DFT results

- Bi₄GeS₇ in P3̄m1: r2SCAN+rVV10 modulus of rigidity (G) 23.5 GPa, elastic modulus (E) 58.4 GPa, Poisson's ratio (μ) 0.24, crystallographic density D_x 6.26 g/cm3, bulk modulus under hydrostatic loading 34.0 GPa, Ranganathan–Ostoja-Starzewski anisotropy index 1.6
- In₄Au₆Ba in P6̄: r2SCAN meta-GGA modulus of rigidity (G) 17.9 GPa, elastic modulus (E) 49.8 GPa, Poisson's ratio (μ) 0.39, crystallographic density D_x 12 g/cm3, bulk modulus under hydrostatic loading 75.5 GPa, Ranganathan–Ostoja-Starzewski anisotropy index 0.26